* an O vacancy holding one H in amorphous InGaZnO4 of low density (5.24 g/cm³), charge 0, with H bonded to In at 1.75 Å, and 2.97 Å from the nearest O: r2SCAN (remark: a learned potential made the glass) Bader charge on H -0.35 e